{"compound": "Au₃Cu₄InSn₈", "space_group": "P3m1", "system": "neutral missing Sn atom (site 4 of 8), 48-site supercell", "method": "r²SCAN", "near-Fermi-level density of states (DOS, window half-width ≈ 0.4 eV) [states/eV per atom]": 0.391}
{"compound": "ZrMoSi", "space_group": "Pnma", "system": "W-on-Mo substitution, W doping level: 25%", "method": "PBEsol", "near-Fermi-level density of states (DOS, window half-width ≈ 0.4 eV) [states/eV per atom]": 0.458}
{"compound": "ScAg₃Zn₂", "space_group": "P6₃/mmc", "system": "Hf-on-Sc substitution, substituted fraction x = 1/6", "method": "r²SCAN", "near-Fermi-level density of states (DOS, window half-width ≈ 0.4 eV) [states/eV per atom]": 0.487}
{"compound": "La2Pd4As3P", "space_group": "P-4m2", "system": "Au substituting for Pd (site 1 of 3), 1 in 16", "method": "PBEsol", "near-Fermi-level density of states (DOS, window half-width ≈ 0.4 eV) [states/eV per atom]": 0.359}
{"compound": "ZrTiNbSb", "space_group": "I4/mmm", "method": "r²SCAN", "near-Fermi-level density of states (DOS, window half-width ≈ 0.4 eV) [states/eV per atom]": 0.710, "GH [GPa]": 63.85, "Young's modulus E in the Hill approximation [GPa]": 164.1, "alloy formation enthalpy from the P4/mmm parent compounds Ti₂NbSb and Zr₂NbSb [meV atom⁻¹]": 35.67, "Poisson's ratio (Voigt–Reuss–Hill average)": 0.285, "longitudinal sound speed in the polycrystalline material [km s⁻¹]": 5.334}
{"compound": "W (tungsten)", "space_group": "Pm-3n", "system": "Ga at a substitutional site (14-fold site), substituted fraction x = 1/32", "method": "PBEsol", "near-Fermi-level density of states (DOS, window half-width ≈ 0.4 eV) [states/eV per atom]": 0.465}
{"compound": "Y2Pt9Ag", "space_group": "P4/mmm", "method": "r²SCAN+rVV10", "near-Fermi-level density of states (DOS, window half-width ≈ 0.4 eV) [states/eV per atom]": 0.766}
{"compound": "Ta₄W₄Mo₃", "space_group": "C2/m", "method": "MGGAC", "near-Fermi-level density of states (DOS, window half-width ≈ 0.4 eV) [states/eV per atom]": 0.536}
{"compound": "α-tungsten diphosphide", "system": "Bi-on-P substitution (6-fold site), substituted fraction x = 1/24", "method": "HSE03", "near-Fermi-level density of states (DOS, window half-width ≈ 0.4 eV) [states/eV per atom]": 0.256}
{"compound": "Ti₂SbS", "space_group": "R3m", "system": "As-on-Sb substitution, substituted fraction x = 1/16", "method": "PBEsol", "near-Fermi-level density of states (DOS, window half-width ≈ 0.4 eV) [states/eV per atom]": 0.673}
{"compound": "Sc₆Ga₂O", "space_group": "Fm-3m", "method": "r²SCAN", "near-Fermi-level density of states (DOS, window half-width ≈ 0.4 eV) [states/eV per atom]": 0.977, "GH [GPa]": 44.46, "Young's modulus E in the Hill approximation [GPa]": 113.8, "elastic stiffness coefficient c11 [GPa]": 127.1, "elastic stiffness coefficient c12 [GPa]": 65.35, "elastic stiffness coefficient c44 [GPa]": 56.75}
{"compound": "Pd2InS3", "space_group": "P-3m1", "system": "P substituting for S, 1 in 18", "method": "r²SCAN", "near-Fermi-level density of states (DOS, window half-width ≈ 0.4 eV) [states/eV per atom]": 0.365}
{"compound": "Sc₃NiGa₃Ge₂", "space_group": "P31m", "method": "PBEsol", "near-Fermi-level density of states (DOS, window half-width ≈ 0.4 eV) [states/eV per atom]": 0.478}
{"compound": "ZrW₆B₇", "space_group": "C2/c", "system": "two solute atoms far from each other", "method": "HSE06", "near-Fermi-level density of states (DOS, window half-width ≈ 0.4 eV) [states/eV per atom]": 0.297}
{"compound": "ZrNbSe₂Te₂", "space_group": "P2/m", "system": "neutral missing Te atom, 24-site supercell", "method": "rVV10", "near-Fermi-level density of states (DOS, window half-width ≈ 0.4 eV) [states/eV per atom]": 0.576}
{"compound": "C54 titanium disilicide", "method": "r²SCAN+SOC", "near-Fermi-level density of states (DOS, window half-width ≈ 0.4 eV) [states/eV per atom]": 0.336}
{"compound": "Ir₁₀CoNi", "space_group": "Cm", "method": "PBEsol", "near-Fermi-level density of states (DOS, window half-width ≈ 0.4 eV) [states/eV per atom]": 1.298, "spin polarization near EF [%]": -1.11, "maximum local spin moment [μB]": 1.440, "alloy formation enthalpy from the Amm2 parent compounds Ir₅Co and Ir₅Ni [meV atom⁻¹]": 2.059}
{"compound": "Sc₅Bi₂Sb₂Te", "space_group": "C2/m", "method": "PBEsol", "near-Fermi-level density of states (DOS, window half-width ≈ 0.4 eV) [states/eV per atom]": 0.336, "alloy formation enthalpy from the I4/m parent compounds Sc₅Bi₄Te and Sc₅Sb₄Te [meV atom⁻¹]": 1.234}
{"compound": "Sn₂Si₉C", "space_group": "P3m1", "system": "neutral Si self-interstitial, 36-site supercell", "method": "PBEsol", "near-Fermi-level density of states (DOS, window half-width ≈ 0.4 eV) [states/eV per atom]": 0.130}
{"compound": "rutile vanadium dioxide", "space_group": "P4₂/mnm", "system": "W-on-vanadium substitution, W doping level: 12.5%", "method": "r²SCAN", "near-Fermi-level density of states (DOS, window half-width ≈ 0.4 eV) [states/eV per atom]": 0.348, "spin polarization near EF [%]": 99.39, "net spin magnetic moment per cell [μB]": 9.001, "maximum local spin moment [μB]": 1.451}
{"compound": "Zr₃SnTe₈", "space_group": "P6₃mc", "system": "neutral Te self-interstitial, 24-site supercell", "method": "MGGAC", "near-Fermi-level density of states (DOS, window half-width ≈ 0.4 eV) [states/eV per atom]": 0.214}
{"compound": "Pt₃PdNi₂Si₆", "space_group": "Pmm2", "method": "PBEsol", "near-Fermi-level density of states (DOS, window half-width ≈ 0.4 eV) [states/eV per atom]": 0.270}
{"compound": "D019 MoIr₃", "system": "In-on-Mo substitution, substituted fraction x = 1/6", "method": "TPSS", "near-Fermi-level density of states (DOS, window half-width ≈ 0.4 eV) [states/eV per atom]": 0.528}
{"compound": "Sc₂CoGa", "space_group": "Fm-3m", "method": "LDA (VWN)", "remark": "not the ground state", "near-Fermi-level density of states (DOS, window half-width ≈ 0.4 eV) [states/eV per atom]": 0.726, "maximum local spin moment [μB]": 0.000}